Calculated properties

[DFT-r2SCAN] V3Ge/ZnO(0001) metal-semiconductor junction: interfacial energy = -0.36 J m⁻²
[DFT-r2SCAN] Ti2Ga/6H-SiC(000-1) metal-semiconductor junction: interfacial energy = 1.02 J m⁻²
[DFT-r2SCAN] LaPt5/GaAs(110) metal-semiconductor junction: interfacial energy = 0.50 J m⁻²
[DFT-r2SCAN] Re on AlGaSb2(001): interfacial energy = 1.35 J m⁻²
[DFT-r2SCAN] V2C/AlSb(001) metal-semiconductor junction: interfacial energy = 1.26 J m⁻²
[DFT-r2SCAN] RuSb on ZnO(10-10): interfacial energy = 1.33 J m⁻²
[DFT-r2SCAN] Be/InGaAs2(110) metal-semiconductor junction: interfacial energy = 1.65 J m⁻²
[DFT-r2SCAN] Ru2P/GaAs(100) metal-semiconductor junction: interfacial energy = 0.94 J m⁻²
[DFT-r2SCAN] MgAu/c-BN(110) metal-semiconductor junction: interfacial energy = 3.41 J m⁻²
[DFT-r2SCAN] ZrVSi/ZnO(10-10) metal-semiconductor junction: interfacial energy = -2.42 J m⁻²
[DFT-r2SCAN] ZrSi2/CdZnTe2(001) metal-semiconductor junction: interfacial energy = 0.29 J m⁻²
[DFT-r2SCAN] VSi2/Cd2SeTe(001) metal-semiconductor junction: interfacial energy = 1.46 J m⁻²
[DFT-r2SCAN] Er5Ga3 on ZnO(000-1): interfacial energy = -5.83 J m⁻²
[DFT-r2SCAN] YPb3/diamond(110) metal-semiconductor junction: interfacial energy = 3.75 J m⁻²
[DFT-r2SCAN] ZrSi2 on Si(110), with segregated Y: interfacial energy = 0.48 J m⁻²
[DFT-r2SCAN] RhBi2/3C-SiC(100) metal-semiconductor junction: interfacial energy = 1.39 J m⁻²
[DFT-r2SCAN] LaRh2 on Si(001): interfacial energy = -0.96 J m⁻²
[DFT-r2SCAN] α-FeSi2 on Si(001), with segregated Mo: interfacial energy = 1.15 J m⁻²
[DFT-r2SCAN] Mg2Y on β-Ga2O3(100): interfacial energy = -4.70 J m⁻²
[DFT-r2SCAN] ZrPt3/4H-SiC(0001) metal-semiconductor junction: interfacial energy = 1.23 J m⁻²
[DFT-r2SCAN] ScSb on InP(001): interfacial energy = -0.13 J m⁻²
[DFT-r2SCAN] SrSi/Ge(110) metal-semiconductor junction: interfacial energy = 0.08 J m⁻²
[DFT-r2SCAN] Au5Sn/AlGaN2(10-10) metal-semiconductor junction: interfacial energy = 1.21 J m⁻²
[DFT-r2SCAN] NiSb/GaP(100) metal-semiconductor junction: interfacial energy = 1.01 J m⁻²